Computed values

- cobalt diffusion along the (11-24)[1-100] symmetric tilt grain boundary in hexagonal close-packed ruthenium: GGA-PBEsol (remark: the same calculation in r2SCAN missed its lab check) diffusion activation energy along [1-100], including any defect formation 2.58 eV, diffusion activation energy along [22-4-3], including any defect formation 2.40 eV, change in diffusion activation energy from bulk to boundary (direction of lowest activation energy) -2.79 eV, segregation-corrected activation energy difference, Q_gb + E_seg − Q_bulk (easiest direction) -3.15 eV